Computed values

## cubic Y2O3 in Ia-3, Hf on Y's site next to a vacancy of Y, charge -2, on the Y site with 6 O at 2.28 Å and the Y site with 6 O at 2.25 to 2.33 Å
r2SCAN results
QTAIM charge of a single O atom 3.3 Å away from the defect centre: -1.42 e
QTAIM charge of a single Y atom 3.3 Å away from the defect centre: 2.19 e
QTAIM charge of a single O atom 3.8 Å away from the defect centre: -1.45 e
QTAIM charge of a single O atom 4.1 Å away from the defect centre: -1.42 e
QTAIM charge of a single O atom 4.2 Å away from the defect centre: -1.42 e
Y Bader charge (mean of 2 atoms, 4.6 Å from defect centre): 2.19 e

## α-aluminum oxide in No. 167, pair made of a La-on-Al substitution and an O interstitial, charge -2
r2SCAN results
QTAIM charge of a single O atom 4.0 Å away from the defect centre: -1.66 e
QTAIM charge of a single O atom 4.3 Å away from the defect centre: -1.58 e
QTAIM charge of a single Al atom 4.5 Å away from the defect centre: 2.50 e
QTAIM charge of a single O atom 5.0 Å away from the defect centre: -1.58 e
QTAIM charge of a single O atom 5.5 Å away from the defect centre: -1.67 e

## hexagonal lanthana, Bi-on-La substitution, charge 0, atom: O with 1 Bi at 2.20 Å and 3 La at 2.41 Å, 2.2 Å from the defect
r2SCAN results
O Bader charge q (ground state): -1.33 e
O Bader charge variation ΔQ with respect to the perfect lattice: 0.03 e

## tetragonal STO, Mo-on-Ti substitution, charge +2, atom: O with 1 Mo at 1.90 Å, 1 Ti at 2.08 Å and 4 Sr at 2.71 to 2.92 Å, 1.9 Å from the defect
r2SCAN results
O Bader charge q (ground state): -1.23 e
O Bader charge variation ΔQ with respect to the perfect lattice: 0.08 e

## baddeleyite (zirconium dioxide), pair made of a Nb-on-Zr substitution and an O interstitial, charge -1, atom: O with 1 Nb at 2.01 Å, 2 Zr at 2.18 to 2.25 Å and 5 O at 2.30 to 2.59 Å, part of the defect
r2SCAN results
O Bader charge q (ground state): -1.21 e

## HZO (HfZrO4) in No. 7, pair made of a Mg-on-Hf substitution and a Si-on-Hf substitution, polar orthorhombic phase, Hf and Zr in alternate (001) planes, charge -2
r2SCAN results
QTAIM charge of a single O atom 1.0 Å away from the defect centre: -1.54 e
QTAIM charge of a single O atom 1.6 Å away from the defect centre: -1.54 e
O Bader charge (mean of 2 atoms, 2.2 Å from defect centre): -1.52 e
QTAIM charge of a single O atom 2.6 Å away from the defect centre: -1.36 e
QTAIM charge of a single O atom 2.9 Å away from the defect centre: -1.28 e
QTAIM charge of a single Zr atom 3.1 Å away from the defect centre: 2.64 e

## amorphous HfO2 between TiN(001) electrodes, O atom (bonded to 3 Hf at 2.04 to 2.28 Å; 3.4 Å from the defect's centre; 5.2 Å into the amorphous HfO2 from the electrode's outer plane) at N on O's site (2.4 Å into the amorphous HfO2 from the electrode's outer plane) in a stack
r2SCAN results
remark: one small model of the interface; the stack has a lower, rebuilt form; includes a wider rearrangement of the stack
q_Bader(O) in the ground state: -1.37 e
electron gain on the core-hole atom in bands within about 1 eV of the Fermi level: 0.00

## clean m-HfO2(-111), surface O atom (bonded to 2 Hf, and to Si of the adsorbate; 0.1 Å above the adsorbate-free surface's top heavy atom) beside intact adsorbed Si2Cl6, coverage 0.76 per nm²
r2SCAN on r2SCAN+rVV10 geometries results
remark: at best metastable, as a reacted form is lower
ground-state q_Bader(O): -1.49 e
O Bader charge (core-hole state, incl. hole charge): -0.89 e

## AlN(0001), with OH on three in four of the top Al atoms and H2O on the rest, surface O atom (bonded to H and Al, and to Al of the adsorbate; level with the adsorbate-free surface's top heavy atom; one of 3 alike) beside intact adsorbed AlCl3, coverage 1.00 per nm²
r2SCAN on r2SCAN+rVV10 geometries results
remark: the slab has an unscreened polarization field; the surface is metastable, as it has a lower form; a bond of the surface opens
ground-state q_Bader(O): -1.51 e
O Bader charge (core-hole state, incl. hole charge): -1.00 e
spread of initial-state O 1s binding-energy shifts over like sites (maximum minus minimum): 0.09 eV

## monoclinic gallium(III) oxide, pair made of an In-on-Ga substitution and a Ga interstitial, charge +3, on the Ga site with 4 O at 1.84 to 1.87 Å and the Ga site with 6 O at 1.94 to 2.07 Å
r2SCAN results
O Bader charge (mean of 2 atoms, 4.9 Å from defect centre): -1.29 e

## α-cristobalite SiO2(101) slab with single (Q3) silanols at a coverage of 4.9 nm⁻², O atom (in C8H19HfN2O2; bonded to C and Hf; one of 2 alike) of the adsorbed product of the step O-Hf(NEtMe)3* + AcOH → O-Hf(NEtMe)2(OAc)* + HNEtMe (earlier: Hf(NEtMe)4 binds at O-H and loses NEtMe as HNEtMe), coverage 0.61 per nm²
r2SCAN on r2SCAN+rVV10 geometries results
remark: the product may have lower forms
ground-state q_Bader(O): -1.24 e
O Bader charge (core-hole state, incl. hole charge): -0.71 e
adsorbate Bader electron gain in the core-hole state (overstates charge transfer): 0.11
spread of initial-state O 1s binding-energy shifts over like sites (maximum minus minimum): 0.19 eV

## CoSi2 in Fm-3m, O trapped at a vacancy of Co, O next to 2 Si
r2SCAN results
QTAIM atomic charge q(O): -1.64 e
O Bader volume: 12.2 Å3

## hydroxylated wurtzite ZnO(0001), with 5.6 bridging OH per nm², surface O atom (bonded to Zn, and to Zn of the adsorbate; accepting an H bond from O; 0.7 Å above the adsorbate-free surface's top heavy atom) beside the adsorbed product of the step O-ZnEt* + H2O2 → O-Zn(OEt)* + H2O (earlier: ZnEt2 binds at O-H and loses Et as C2H6), coverage 0.92 per nm²
r2SCAN on r2SCAN+rVV10 geometries results
remark: the slab has an unscreened polarization field; the product may have lower forms
ground-state q_Bader(O): -1.22 e
O Bader charge (core-hole state, incl. hole charge): -0.75 e

## hydroxylated anatase TiO2(001) surface (4.7 terminal OH/nm²), surface O atom (bonded to Ti, and to Si of the adsorbate; accepting an H bond from O; 0.1 Å above the adsorbate-free surface's top heavy atom) beside the adsorbed product of the step O-H* + SiH2Cl2 → O-SiH2Cl* + HCl, coverage 0.78 per nm²
r2SCAN on r2SCAN+rVV10 geometries results
remark: the real surface's full reconstruction is left out; the product may have lower forms
ground-state q_Bader(O): -1.40 e
O Bader charge (core-hole state, incl. hole charge): -0.84 e

## alpha-stannous oxide, pair made of a K-on-Sn substitution and a H interstitial, charge 0, atom: O with 3 Sn at 2.14 to 2.16 Å and 1 K at 2.60 Å, 2.6 Å from the defect
r2SCAN results
O Bader charge q (ground state): -1.31 e
O Bader charge variation ΔQ with respect to the perfect lattice: 0.01 e

## amorphous Al2O3 between Pt(111) electrodes, O atom (bonded to 3 Al at 1.83 to 1.91 Å; 4.1 Å into the amorphous Al2O3 from the electrode's outer plane) in a stack
r2SCAN results
remark: one small model of the interface
q_Bader(O) in the ground state: -1.70 e
electron gain on the core-hole atom in bands within about 1 eV of the Fermi level: 0.00

## zircon-type ZrSiO4, pair made of a F-on-O substitution and a Si vacancy defect, charge -3
r2SCAN results
QTAIM charge of a single O atom 2.0 Å away from the defect centre: -1.15 e
O Bader charge (mean of 2 atoms, 2.3 Å from defect centre): -1.16 e
QTAIM charge of a single Zr atom 2.4 Å away from the defect centre: 2.74 e
QTAIM charge of a single Zr atom 2.8 Å away from the defect centre: 2.75 e
O Bader charge (mean of 2 atoms, 3.0 Å from defect centre): -1.48 e
O Bader charge (mean of 2 atoms, 3.1 Å from defect centre): -1.48 e

## bare Al(111) surface, O atom (bonded to C and Al, and to Al of the surface) of intact adsorbed AlMe2(OiPr), coverage 0.91 per nm²
r2SCAN on r2SCAN+rVV10 geometries results
ground-state q_Bader(O): -1.49 e
O Bader charge (core-hole state, incl. hole charge): -0.89 e
adsorbate Bader electron gain in the core-hole state (overstates charge transfer): 0.59

## bare Ta(110) surface, O atom (in C5MoO5; bonded to C, and to 3 Ta of the surface; one of 3 alike) of the adsorbed product of the step Mo(CO)6 → Mo(CO)5* + CO*, coverage 0.81 per nm²
r2SCAN on r2SCAN+rVV10 geometries results
remark: the product may have lower forms
ground-state q_Bader(O): -1.21 e
O Bader charge (core-hole state, incl. hole charge): -0.78 e
adsorbate Bader electron gain in the core-hole state (overstates charge transfer): 0.74
spread of initial-state O 1s binding-energy shifts over like sites (maximum minus minimum): 0.08 eV

## quartz-type germania, pair made of an Al-on-Ge substitution and a P-on-Ge substitution, charge 0
r2SCAN results
net Bader charge of one oxygen atom located 2.9 Å from the center of the defect, for the lower-valued of 2 kinds of site there: -1.41 e
O QTAIM charge (single atom, 2.9 Å from the defect centre, higher-valued of 2 site types there): -1.25 e
QTAIM charge of a single Ge atom 3.5 Å away from the defect centre: 2.53 e
QTAIM charge of a single Ge atom 3.6 Å away from the defect centre: 2.51 e
QTAIM charge of a single Ge atom 3.8 Å away from the defect centre: 2.54 e
QTAIM charge of a single Ge atom 3.9 Å away from the defect centre: 2.52 e

## MgO in Fm-3m, Cu on Mg's site, charge -1
r2SCAN results
O Bader charge (mean of 6 atoms, 2.2 Å from defect centre): -1.63 e
Mg Bader charge (mean of 9 atoms, 2.9 Å from defect centre): 1.67 e
Mg Bader charge (mean of 2 atoms, 4.2 Å from defect centre): 1.67 e